Q: What does RPBE on r2SCAN+rVV10 geometries give for a shorted capacitor of tetragonal (P42/nmc) ZrO2 (100) between Ni(001) electrodes (8 cation planes thick, clamped to the polar phase's lattice, pseudocubic indices, fourfold axis in the plane along the polar phase's long axis, fcc Ni strained to fit the film, abrupt single-domain model) (remark: not checked against measurements)?
A: The change in the capacitor's total energy on going from the polar film to this phase is 60 meV per formula unit and the share of the energy relative to the polar capacitor due to the two interfaces and the electric field is 0.17 J/m2.

Q: What does PBEsol on r2SCAN+rVV10 geometries give for a TaN(111)(Ta-terminated)/Hf$_{0.5}$Zr$_{0.5}$O$_{2}$(001)/TaN(111)(Ta-terminated) supercell in short circuit, with Hf$_{0.5}$Zr$_{0.5}$O$_{2}$ in the monoclinic P21/c phase (8 cation planes thick, ordered alloy, clamped to the polar phase's lattice, twofold axis a along the polar phase's long axis, rock-salt TaN strained to fit the film, abrupt single-domain model) (remark: not checked against measurements; an electrode reconstructed in the reference capacitor)?
A: The change in the capacitor's total energy on going from the polar film to this phase is -41 meV per formula unit.